[rev-vdW-DF2] hexagonal MoNbSe4 (space group P-6m2, no. 187), biaxially strained by -1.5% in the (0001) plane: density of electronic states g(E) within roughly 0.2 eV on either side of the Fermi level = 0.465 states/eV per atom, strain energy = 6.450 meV/atom, average of the two in-plane principal stresses (tension taken as positive) = -3.094 GPa
[GGA-PBEsol] CaSm (space group R-3m): density of electronic states g(E) within roughly 0.2 eV on either side of the Fermi level = 5.015 states/eV per atom, Fermi velocity averaged over the Fermi surface = 0.765 10⁵ m/s, electron spin polarization in an energy window around EF = 81.39 %, largest local spin magnetic moment μ_spin = 5.893 μ_B
[r²SCAN] monoclinic Ni2PdRuGe4 (space group Pm, no. 6): density of electronic states g(E) within roughly 0.2 eV on either side of the Fermi level = 0.331 states/eV per atom
[SCAN] trigonal TaSi3C2Ge2 (space group P3m1, no. 156): density of electronic states g(E) within roughly 0.2 eV on either side of the Fermi level = 0.332 states/eV per atom
[GGA-PBE] cubic MgSiNi3 (space group Pm-3m, no. 221): density of electronic states g(E) within roughly 0.2 eV on either side of the Fermi level = 0.605 states/eV per atom, c11 = 270.4 GPa, c12 = 20.96 GPa, c44 = -6.05 GPa, polarization-averaged intraband plasma energy = 3.687 eV, ρ × λ (directional average) = 15.01 10⁻¹⁶ Ω m²
[r²SCAN] orthorhombic PtGe2Te3 (space group Immm, no. 71): density of electronic states g(E) within roughly 0.2 eV on either side of the Fermi level = 0.386 states/eV per atom
[PBE+D4] trigonal AsBNP (space group P3m1, no. 156): density of electronic states g(E) within roughly 0.2 eV on either side of the Fermi level = 0.269 states/eV per atom, Fermi velocity averaged over the Fermi surface = 4.327 10⁵ m/s
[GGA-PBE] tetragonal TaV4C5 (space group I4/mmm, no. 139): density of electronic states g(E) within roughly 0.2 eV on either side of the Fermi level = 0.536 states/eV per atom